| formula | space group | case | functional | remark | result |
|---|---|---|---|---|---|
| Al5PtCo4 | P4/mmm, No. 123 | - | MS-B86bl | - | density of states within about 0.2 eV of the Fermi energy 0.285 states/eV per atom |
| Ru2Cu7 | Immm | - | GGA-PBEsol | - | density of states within about 0.2 eV of the Fermi energy 0.404 states/eV per atom; VRH shear modulus G 79.54 GPa; Young's modulus (Voigt–Reuss–Hill average) 210.1 GPa; Voigt-Reuss-Hill Poisson ratio ν_VRH 0.321; polycrystalline P-wave velocity 5.495 km s⁻¹; polycrystalline transverse sound velocity 2.821 km s⁻¹ |
| AlCuTi | Imma, No. 74 | - | r²SCAN | - | density of states within about 0.2 eV of the Fermi energy 0.481 states/eV per atom; spin polarization near the Fermi level 8.37 %; maximum atom-resolved spin moment 1.073 μ_B |
| Sc3AsSeS | Imm2 | - | r²SCAN | - | density of states within about 0.2 eV of the Fermi energy 0.452 states/eV per atom |
| Pd5Ba | P6/mmm, No. 191 | same cell size and shape as BaAu5 | r²SCAN | - | density of states within about 0.2 eV of the Fermi energy 1.066 states/eV per atom |
| Al3Cu2Pd | P4/mmm, No. 123 | biaxial ε_∥ = +0.8%, (001) plane | r²SCAN-L | - | density of states within about 0.2 eV of the Fermi energy 0.255 states/eV per atom; strain energy 0.551 meV per atom; mean biaxial stress (tension positive) 1.162 GPa |
| Hg2MgSeTe2 | Immm, No. 71 | - | WC | - | density of states within about 0.2 eV of the Fermi energy 0.389 states/eV per atom |
| MoHfBa2O6 | Fm-3m, No. 225 | - | r²SCAN+rVV10 | doubtful: a missing or small moment may come from starting with too little spin, or none | density of states within about 0.2 eV of the Fermi energy 0.470 states/eV per atom |
| Ga7Ti | Fm-3m, No. 225 | biaxial ε_∥ = -0.5%, (001) plane | PBEsol+SOC | - | density of states within about 0.2 eV of the Fermi energy 0.525 states/eV per atom; strain energy 0.283 meV per atom; mean biaxial stress (tension positive) -0.508 GPa |
| AgPdSc2 | Fm-3m, No. 225 | - | HSEsol | - | density of states within about 0.2 eV of the Fermi energy 0.525 states/eV per atom; Fermi velocity averaged over the Fermi surface 7.365 10⁵ m/s |
| LuGa2Al2 | I4/mmm | +2% biaxial strain in the (001) plane | r²SCAN+D3(BJ) | - | density of states within about 0.2 eV of the Fermi energy 0.442 states/eV per atom |
| SnAg2SbTe4 | P2/m, No. 10 | - | r²SCAN | - | density of states within about 0.2 eV of the Fermi energy 0.238 states/eV per atom |